Crystal & System & Theory & Remark & Result \\
\hline
otherwise clean Si(001)-(2×1) surface & reaction SnH3* → SnH2* + H* (decomposition of an adsorbed fragment; the group's H moves to a surface Si atom that is three or more bonds from its site, and its Sn atom bonds to a surface Si atom that is two bonds from its site) at the two atoms of one dimer (Si-SnH3 and Si-H), in-plane supercell area 2.36 nm² & r2SCAN+rVV10 & not checked against measurements & ΔE$_r$ to the product at the lowest-energy site found -1.43 eV \\
Ir(CH$_2$CHCH$_2$)* → Ir(CH$_2$CHCH)* + H* on Si-terminated IrSi(011) (b < a < c) with 15.3 Si nm⁻² preadsorbed & slab cell with a surface area of 1.57 nm² & RPBE//rev-vdW-DF2 & this method puts whole depositions too far uphill; the surface itself rearranges; an adsorbed state may be short-lived; the layer is metastable & ΔE of reaction with adsorbates at infinite separation 0.35 eV \\
(2×1) Si$_{0.5}$Ge$_{0.5}$(100) with one hydrogen atom chemisorbed on each atom of the surface dimers & etch step (*Ge)(*Si)GeH2 → the surface without it + GeH2(g) (GeH2 leaving; once the site has reacted with 1 H2), at the Ge that starts bonded to H at 1.53, H at 1.54, Si at 2.39 and Ge at 2.43 Å, whose 2.39 Å bond breaks, whose 2.43 Å bond breaks, 1.22 nm² cell & rev-vdW-DF2//r2SCAN+rVV10 & r2SCAN+rVV10 missed its lab check on desorption; one random arrangement of the alloy & energy change on reaction to the separated products 3.58 eV \\
*AlH(CH$_3$)$_2$Cl + *Cu → *AlH(CH$_3$)Cl + *Cu(CH$_3$) on CuAl$_2$(101) (θ phase, Al/Cu-terminated) & - & optB88-vdW//rev-vdW-DF2 & this method puts whole depositions too far uphill; a bond is so stretched that an adsorbate may be little more than its pieces & ΔE of reaction with adsorbates at infinite separation 0.24 eV \\
the reaction SiCl2CH3* → SiClCH3* + Cl* on Mo/Si-terminated tetragonal MoSi2(110) & - & RPBE//rev-vdW-DF2 & not checked against measurements & ΔE of reaction with adsorbates at infinite separation -0.33 eV \\
splitting of Pt(CH$_3$)$_2$(CO)* into co-products Pt(CH$_3$)(CO)* and CH$_3$* on the (111) face of platinum & - & RPBE//rev-vdW-DF2 & this method puts whole depositions too far uphill & ΔE of reaction with adsorbates at infinite separation -0.22 eV \\
4H-SiC(0001), with one H on each top Si atom & etch step (*C)Si(OH)3 + H2O(g) → *CH + Si(OH)4(g) (H2O breaking the last Si-C back bond; once the site has reacted with 2 H2O), 0.98 nm² cell & HSE06-D3(BJ)//r2SCAN+rVV10 & not checked against measurements; may include the relief of strain in an etched pit; on the hexagonally stacked one of this polytype's two terraces & energy of reaction for infinitely separated reactants and products -2.64 eV; reaction energy ΔE$_r$ (free reactants to adsorbed products, desorption excluded) -3.24 eV; desorption energy of the gas-phase product 0.60 eV \\
the reaction SiH4* → SiH3* + H* on Ni/Si-terminated NiSi(111) precovered with 1.9 Me-amd per nm² & 1.54 nm² cell, Me-amd: N,N'-dimethylacetamidinate & rev-vdW-DF2 & not checked against measurements; an adsorbed state may be short-lived; the layer rearranges into a higher form than its reference, and a lower one may exist; the search may have missed a lower arrangement of the layer & ΔE of reaction with adsorbates at infinite separation -0.96 eV \\
reaction Ti(CH2)(CH3)Cp2* → Ti(CH3)Cp2* + CH2* on Si-terminated TiSi(210) (axes b < c < a) & - & RPBE//rev-vdW-DF2 & this method puts whole depositions too far uphill & ΔE of reaction with adsorbates at infinite separation -0.11 eV \\
amorphous Si3N4 with 4.3 F and 4.3 NH per nm² & etch step (*N)2(*NH)SiF + H2O(g) → (*N)(*NH)SiF(OH) + *NH (H2O breaking the Si-N back bond (to *N)), at the Si that starts bonded to F at 1.59, N at 1.69, N at 1.80 and N at 1.84 Å, whose 1.84 Å bond breaks, 1.16 nm² cell & RPBE//r2SCAN+rVV10 & not checked against measurements; its edge-sharing tetrahedra may be unusually reactive; one patch of a glass that a learned potential made; one site of one small amorphous model; the surface is metastable, as it has a lower form & ΔE (separated reactants → product) -1.36 eV \\
reaction HfBr4* + Si* → HfBr3* + SiBr* on Si-terminated HfSi(210) (axes b < c < a) & - & rev-vdW-DF2 & this method puts whole depositions too far uphill & ΔE of reaction with adsorbates at infinite separation 0.38 eV \\
the reaction Al(CH2CHCH2)(C2H5)* → Al(C2H5)* + CH2CHCH2* on Al-terminated Ni2Al3(10-11) & - & RPBE//rev-vdW-DF2 & this method puts whole depositions too far uphill & ΔE of reaction with adsorbates at infinite separation -0.71 eV \\
hydroxylated monoclinic HfO2(-111), with 2.3 terminal OH, 2.3 bridging OH and 2.3 H2O per nm² & reaction O-H* + SiCl4 → O-SiCl3* + HCl (first ligand exchange), 1.31 nm² cell & r2SCAN+rVV10 & not checked against measurements; other bonds change too & energy of reaction ΔE$_r$ (reactants and products both separated) -0.38 eV \\
LiF(100) slab & ligand transfer F* + SiBr(CH3)3 → Br* + SiF(CH3)3, which hands Br to a top Li atom (originally bonded to 5 F), 1.18 nm² slab cell & HSE06-D3(BJ)//r2SCAN+rVV10 & not checked against measurements; the product has a lower form & reaction energy at infinite separation of both reactants and products 1.29 eV; E$_{des}$ of the gaseous product 1.32 eV \\
Al(CH3)3* + RhCl(PF3)2* → Al(CH3)3Cl* + Rh(PF3)2* on Rh(100) & - & rev-vdW-DF2 & this method puts whole depositions too far uphill; a bond is so stretched that an adsorbate may be little more than its pieces; a ligand is bound by another atom than usual & ΔE of reaction with adsorbates at infinite separation 1.09 eV \\
H-covered Ge(111) with one adatom bound to each topmost Ge & etch step (*Ge)GeCl3 → *GeCl + GeCl2(g) (GeCl2 leaving), A$_{cell}$ = 1.25 nm² & HSE06-D3(BJ)//r2SCAN+rVV10 & r2SCAN+rVV10 missed its lab check on desorption & energy change on reaction to the separated products 1.28 eV; desorption energy of the gas-phase product 0.68 eV \\
elementary step CH$_3$CH$_2$I* → CH$_3$CHI* + H* on Cl-covered Ru(0001) with 5.9 preadsorbed Cl atoms per nm² & slab cell with a surface area of 1.02 nm² & rev-vdW-DF2 & not checked against measurements & ΔE of reaction with adsorbates at infinite separation 0.30 eV \\
amorphous Ta$_2$O$_5$ with 4.7 OH/nm² & reaction O-H* + O-Ti(OiPr)3* → (O)2Ti(OiPr)2* + iPrOH (later ligand exchange; following O-H* + Ti(OiPr)4 → O-Ti(OiPr)3* + iPrOH; the grafted Ti is bonded to two O and one OH of the surface), in-plane supercell area 1.27 nm² & ωB97M-V//r2SCAN+rVV10 & not checked against measurements; one patch of a glass that a learned potential made; the initial surface has a lower form & reaction energy including product desorption 1.78 eV; reaction energy including product desorption, at the best site found 0.84 eV; ΔE$_{rxn}$ (adsorbed products, before desorption) -0.10 eV \\
the reaction Al(CH3CH(CH2)CH3)2(iPr-amd)* → Al(CH3CH(CH2)CH3)2* + iPr-amd* on Al-terminated NiAl(100) & iPr-amd: N,N'-diisopropylacetamidinate & r2SCAN+rVV10//rev-vdW-DF2 & this method puts whole depositions too far uphill & ΔE of reaction with adsorbates at infinite separation -0.92 eV \\
reaction Zr(N(CH3)2)2(Cp)* → Zr(N(CH3)2)(Cp)* + N(CH3)2* on Al-terminated D023-ZrAl3(110) & - & RPBE//rev-vdW-DF2 & this method puts whole depositions too far uphill & ΔE of reaction with adsorbates at infinite separation -1.02 eV \\
hydroxylated α-Al$_2$O$_3$(0001), with 15.3 bridging OH per nm² & reaction O-H* + O-In(OH)2* → (O)2In(OH)* + H2O (condensation; following O-H* + InMe3 → O-InMe2* + CH4 and then O-InMe2* + H2O → O-InMe(OH)* + CH4 and then O-InMe(OH)* + H2O → O-In(OH)2* + CH4; the grafted In is bonded to one O and two OH of the surface), A$_{cell}$ = 1.37 nm² & rev-vdW-DF2//r2SCAN+rVV10 & not checked against measurements & energy of the separated products relative to the initial state 1.25 eV; E$_{rxn}$ to the separated products, at the best site found 1.00 eV; reaction energy with the products still adsorbed 0.61 eV; gaseous product desorption energy 0.64 eV \\
reaction Ti(NH3)Cp2* → Ti(NH2)Cp2* + H* on N/Ti-terminated TiN(100) & - & optB88-vdW//rev-vdW-DF2 & this method puts whole depositions too far uphill & ΔE of reaction with adsorbates at infinite separation -0.80 eV \\
amorphous Si2N2O with 1.7 NH2, 3.4 OH and 3.4 NH per nm² & reaction NH2* + MeOH → OMe* + NH3 (surface group's replacement), A$_{cell}$ = 1.18 nm² & rev-vdW-DF2//r2SCAN+rVV10 & not checked against measurements; its edge-sharing tetrahedra may be unusually reactive; one patch of a glass that a learned potential made & energy of reaction ΔE$_r$ (reactants and products both separated) -0.35 eV; energy of reaction with all products still adsorbed, relative to the isolated reactants -0.66 eV; gaseous product desorption energy 0.31 eV \\
the reaction CH3CH2I* → C2H5* + I* on Ir(111) precovered with 11.6 F per nm² & 1.03 nm² cell & optB88-vdW//rev-vdW-DF2 & not checked against measurements & ΔE of reaction with adsorbates at infinite separation -1.11 eV \\